DFT results

When Ca2LaYIn4Si4 (space group C2/m) is calculated with PBEsol (remark: without LO-TO splitting), the top optical phonon is 316 cm⁻¹. When unstrained Mg3N2 (Mn2O3 type, Ia-3) is measured, the density is 2.712 g/cm³. We ran HSE06 on Mg3N2 (space group P-3m1) (-1.5% biaxial strain in the (11-20) plane) and found that its lattice constant a is 3.383 Å, its lattice constant c is 5.560 Å, its density is 3.003 g/cm³, its mean distance to the nearest neighbour is 2.101 Å, its shortest distance from Mg to its first shell of neighbours is 2.038 Å and its longest distance from Mg to its first shell of neighbours is 2.409 Å.